First-principles data

monoclinic La2AsBr2 (C2/m) was studied in vdW-DF-cx, where its V/N equals 32 Å³/atom.
orthorhombic Li3TaSe2Te2 (Cmm2) was studied in MACE-MPA-0 (machine-learned potential), where its V/N equals 34 Å³/atom.